Simulation summary

Formula  Symmetry  System  Functional  Result
Re  P63/mmc  free-standing 2.95 nm thick (10-11) film, 28 atomic layers, both faces Re-terminated and cut 0.35 Å above the next layer, 300 K, current along [1-210], by projection on atomic spheres  r²SCAN  fraction of the ballistic conductance carried by layer 1 from the top 5.7 %; fraction of the ballistic conductance carried by layer 2 from the top 6.6 %; fraction of the ballistic conductance carried by layer 3 from the top 3.0 %; fraction of the ballistic conductance carried by layer 4 from the top 2.9 %; fraction of the ballistic conductance carried by layer 5 from the top 3.1 %; fraction of the ballistic conductance carried by layer 6 from the top 3.3 %
ditungsten nitride  I4₁/amd  freestanding 0.38 nm (101) film, 6 atomic planes, top and bottom surfaces W-terminated, each truncated 0.94 Å outside the adjacent N/W plane, at 300 K with current in the [010] direction, site-projected within atomic spheres  r²SCAN  relative contribution of atomic layer 1 from the top (tungsten) to the ballistic conductance 24.9 %; relative contribution of atomic layer 2 from the top (tungsten) to the ballistic conductance 20.4 %; relative contribution of atomic layer 3 from the top (nitrogen) to the ballistic conductance 4.6 %